trigonal AlSiP [P3m1]
functional: PBEsol
calculated widest gap near the Fermi level: 0.895 eV
calculated gap between filled and empty levels: 0.895 eV